Calculated properties

Calculations on O_i in orthorhombic GeSe with r2SCAN+rVV10 yield a nearest-neighbour distance d_NN of O (neighbour: Ge), charge 0 of 1.75 Å and a nearest-neighbour distance d_NN of O (neighbour: Ge), charge -2 of 1.89 Å.